DFT results

CAM-B3LYP gives K2PbZrSe4 (P2/m) a theoretical widest gap near the Fermi level of 3.826 eV and a theoretical gap between filled and empty levels of 3.826 eV. r2SCAN+rVV10 predicts that Ti2Ni2Al (No. 127) has a density of states within about 0.4 eV of the Fermi level of 0.614 states/eV per atom. DFT-r2SCAN gives WTi2SiC4 (No. 156) a density of states within about 0.4 eV of the Fermi level of 0.329 states/eV per atom. DFT-PBEsol gives a (100) slab of CaCo2B2N (No. 139) (6.9 Å film) a surface energy of 2.25 J/m². DFT-r2SCAN predicts that a neutral missing hafnium atom in HfZr2O (No. 52) (32-atom cell) has a mean outward shift of the defect site's first shell of neighbours of 0.127 Å and a largest shift of a host atom of 0.135 Å. r2SCAN+D3(BJ) predicts that ScBi7O4S8 (No. 107) has a density of 7.138 g/cm³, a mean distance to the nearest neighbour of 2.441 Å, a lattice constant a of 5.532 Å, a lattice constant c of 27.80 Å, a mean distance from Bi to its 4 nearest neighbours of 2.560 Å and a mean distance from Sc to its 4 nearest neighbours of 2.117 Å. N12-SX gives BaSrPdGa (No. 160) a density of states within about 0.2 eV of the Fermi level of 0.782 states/eV per atom and a mean Fermi velocity of 4.473 10⁵ m/s. DFT-r2SCAN predicts that substitutional cobalt on the nickel site (4-fold site) in Y2IrNi3Ga4 (No. 21) (1 in 9) has a density of states within about 0.4 eV of the Fermi level of 0.570 states/eV per atom.